Computed values

We ran HSE06 on r²SCAN geometries on S_P at the In core of the perfect 60° dislocation in indium phosphide (InP) in No. 216 (Burgers vector 1/2⟨110⟩, line along ⟨110⟩, glide plane (111), core structure: glide set, with a 5/7 ring and a single period, one defect per 16.7 Å of line) (remark: not checked against measurements; includes the potential of a charged line, which depends on the cell) and found that its transition level above the bulk valence band (+1/0, at the core) is 1.11 eV. We ran HSE06 on r²SCAN geometries on Ga-site Cu at an a+c mixed threading dislocation (TMD) in gallium nitride (GaN) in No. 186 (Burgers vector 1/3⟨11-23⟩, line along [0001], glide plane (1-100), lowest core structure found, one defect per 10.4 Å of line) (remark: not checked against measurements) and found that its transition level above the bulk valence band (-1/-2, in the bulk) is 2.94 eV. We ran r2SCAN on Si_C at the C core of the 90° Shockley partial dislocation in silicon carbide (SiC) in No. 216 (Burgers vector 1/6⟨112⟩, line along ⟨110⟩, glide plane (111), core structure: glide set, with the double-period reconstruction, one defect per 12.3 Å of line) (remark: not checked against measurements) and found that its transition level above the bulk valence band (+1/0, in the bulk) is 0.12 eV. When interstitial Au at the 90° Shockley partial in Si in Fd-3m (Burgers vector 1/6⟨112⟩, line along ⟨110⟩, glide plane (111), core structure: glide set, with the single-period reconstruction, one defect per 15.4 Å of line) is calculated with r2SCAN (remark: not checked against measurements), the transition level above the bulk valence band (+1/-1, at the core) is 0.39 eV, the transition level above the bulk valence band (+1/0, in the bulk) is 0.68 eV and the transition level above the bulk valence band (0/-1, in the bulk) is 0.70 eV. We ran r2SCAN on As_Ga at the Ga core of the 30° Shockley partial dislocation in gallium phosphide (GaP) in No. 216 (Burgers vector 1/6⟨112⟩, line along ⟨110⟩, glide plane (111), core structure: glide set, with its core atoms paired along the line, one defect per 15.4 Å of line) (remark: not checked against measurements) and found that its transition level above the bulk valence band (+2/+1, in the bulk) is 0.43 eV and its transition level above the bulk valence band (+1/0, in the bulk) is 0.87 eV. We ran HSE06 on r²SCAN geometries on Te on Sb's site at the Sb core of the 90° Shockley partial in AlSb in F-43m (Burgers vector 1/6⟨112⟩, line along ⟨110⟩, glide plane (111), core structure: glide set, with the double-period reconstruction, one defect per 17.5 Å of line) (remark: not checked against measurements; includes the potential of a charged line, which depends on the cell) and found that its transition level above the bulk valence band (+1/-1, at the core) is 0.43 eV and its transition level above the bulk valence band (-1/-2, at the core) is 0.86 eV. We ran r2SCAN on N interstitial at a threading edge dislocation in aluminum nitride (AlN) in No. 186 (Burgers vector 1/3⟨11-20⟩, line along [0001], glide plane (1-100), core structure: 4 ring, one defect per 10.0 Å of line) (remark: not checked against measurements) and found that its transition level above the bulk valence band (-1/-3, in the bulk) is 4.38 eV. When the As vacancy at the As core of the Lomer edge dislocation in GaAs in F-43m (Burgers vector 1/2⟨110⟩, line along ⟨110⟩, glide plane (001), core structure: 5/7 ring, one defect per 16.0 Å of line) is calculated with HSE06 on r²SCAN geometries (remark: not checked against measurements; includes the potential of a charged line, which depends on the cell; the crystal between the cell's cores is strongly sheared), the transition level above the bulk valence band (+1/-1, at the core) is 0.53 eV. We ran HSE06 on r²SCAN geometries on Al_Cd at the Cd core of the 30° Shockley partial dislocation in cadmium telluride (CdTe) in No. 216 (Burgers vector 1/6⟨112⟩, line along ⟨110⟩, glide plane (111), core structure: glide set, unreconstructed, one defect per 18.5 Å of line) (remark: not checked against measurements; includes the potential of a charged line, which depends on the cell) and found that its transition level above the bulk valence band (+1/-1, at the core) is 1.00 eV. We ran r2SCAN on Ge on C's site at the Frank partial of interstitial type in C in Fd-3m (Burgers vector 1/3⟨111⟩, line along ⟨110⟩, fault plane (111), core structure: 5/7 ring, with every atom fourfold, one defect per 10.1 Å of line) (remark: not checked against measurements) and found that its transition level above the bulk valence band (0/-1, at the core) is 3.12 eV.